DFT results

Task: estimate the HSE06 result for Na2Se2O7 (space group P-1).
Answer: calculated band-gap energy 5.18 eV

Task: estimate the r2SCAN result for NiCaGe2 (space group Cmcm, #63).
Answer: net magnetic moment μ 0.00 μ_B/atom

Task: estimate the r2SCAN+rVV10 result for the (131) surface of LaTh2As3 (space group C2/m).
Answer: vacuum work function 2.93 eV

Q: What does HSEsol give for RhBe16Sn7Ge8As32 (space group P2)?
A: The volume per atom is 20.2 Å^3/atom.